Calculated properties

m-ZrO2, Ge–vacancy complex (Ge(Zr)–v(O)), O site (3 × Zr, 2.05–2.16 Å), q = 0 / DFT-r2SCAN (remark: such values missed their lab check) / initial-state O 1s binding-energy shift from the perfect crystal (one atom 3.0 Å from the defect's centre, the higher in value of 2 sorts there) 0.19 eV / initial-state O 1s binding-energy shift from the perfect crystal (one atom 3.1 Å from the defect's centre, the lower in value of 2 sorts there) 0.11 eV / initial-state O 1s binding-energy shift from the perfect crystal (one atom 3.1 Å from the defect's centre, the higher in value of 2 sorts there) 0.51 eV / initial-state O 1s binding-energy shift from the perfect crystal (one atom 3.3 Å from the defect's centre) 0.17 eV / initial-state O 1s binding-energy shift from the perfect crystal (one atom 3.4 Å from the defect's centre) -0.53 eV / initial-state O 1s binding-energy shift from the perfect crystal (one atom 4.0 Å from the defect's centre) 0.04 eV